Simulation summary

trigonal Sn$_2$Ti$_3$ScC$_2$ (P3m1) was studied in r2SCAN, where its states at the Fermi level equals 0.38 per eV per atom.